First-principles data

| crystal | symmetry | theory | result |
|---|---|---|---|
| CrMn$_{4}$Ga | C2/m | r2SCAN | mean Bader basin volume (Cr) 13.9 Å³; mean Bader basin volume (Mn) 14.1 Å³; mean Bader basin volume (Ga) 17.3 Å³ |
| KLi$_{4}$AlO$_{4}$ | P2$_{1}$/c | r2SCAN | mean Bader basin volume (K) 19.3 Å³; mean Bader basin volume (Li) 3.0 Å³; mean Bader basin volume (Al) 3.5 Å³; mean Bader basin volume (O) 18.6 Å³ |
| VRhAu | Cmcm | r2SCAN | mean Bader basin volume (V) 9.6 Å³; mean Bader basin volume (Rh) 16.9 Å³; mean Bader basin volume (Au) 18.5 Å³ |
| HfTi$_{5}$Mn$_{4}$ | P4/mmm | r2SCAN | mean Bader basin volume (Hf) 22.6 Å³; mean Bader basin volume (Ti) 11.3 Å³; mean Bader basin volume (Mn) 17.6 Å³ |